First-principles data

formula & space group & case & functional & result \\
\hline
SnGe$_{2}$ & C2/m, no. 12 & (001) surface, hydrogen-terminated film, 8.2 Å thick & DFT-HSE06 & calculated direct band gap 1.116 eV \\
LaInOSe2 & P4/nmm & (101) surface, 7.8 Å film & DFT-r2SCAN & calculated direct band gap 1.754 eV \\
InGaNSb & Pmn2$_{1}$, no. 31 & (100) surface, film 7.6 angstroms in thickness & DFT-HSE06 & calculated direct band gap 1.492 eV \\
MgI$_{2}$ & P3m1, no. 156 & atomically thin sheet, layer count 1 & HSE06+D3 & calculated direct band gap 5.077 eV; orientationally averaged effective hole mass (harmonic average) 0.599 m₀ \\